{"formula": "In3Pd2", "sg": "P6_3/mmc", "xc": "rMS-RPBEl", "cell volume per atom [Å³ per atom]": 21.4}
{"formula": "Zr2Sc3N4", "sg": "R-3m", "xc": "r²SCAN", "density of states N(E) averaged over approximately EF ± 0.2 eV [states/eV per atom]": 0.315}
{"formula": "PbWO4", "sg": "I41/a", "case": "on the lattice of CaWO4", "xc": "LC-ωPBE", "theoretical minimum direct band gap [eV]": 8.271, "measured": "unstrained PbWO4 (scheelite, I41/a): band gap 3.9 eV"}
{"formula": "Pd6MnNiS8", "sg": "P2/m", "case": "+1% uniaxial strain along [100], other dimensions held", "xc": "HSE", "theoretical band gap [eV]": 0.00}
{"formula": "AuNi2Cu9", "sg": "P4/mmm", "case": "on the lattice of Pd9Ni2Au", "xc": "PBEsol+SOC", "density of states N(E) averaged over approximately EF ± 0.4 eV [states/eV per atom]": 0.724}
{"formula": "InB3NP3", "sg": "Pm", "case": "at 9 GPa", "xc": "GGA-PBEsol", "optical reflectivity at a wavelength of 589 nm [%]": 42.97, "refractive index at a wavelength of 193 nm": 1.625, "extinction coefficient κ (λ = 193 nm)": 2.350}
{"formula": "ordered MgTiIrIn0.5Al0.5", "sg": "P-4m2", "case": "+1% biaxial strain in the (001) plane", "xc": "GGA-PBEsol", "photon energy at which the absorption coefficient reaches 10 μm⁻¹ [eV]": 1.365, "optical reflectivity at a wavelength of 589 nm [%]": 61.72, "refractive index at a wavelength of 589 nm": 4.682, "extinction coefficient κ (λ = 589 nm)": 4.079, "refractive index at a wavelength of 193 nm": 1.785, "extinction coefficient κ (λ = 193 nm)": 2.455}
{"formula": "MgPbF4", "sg": "Cmcm", "xc": "r²SCAN", "formation energy [eV per atom]": -3.21}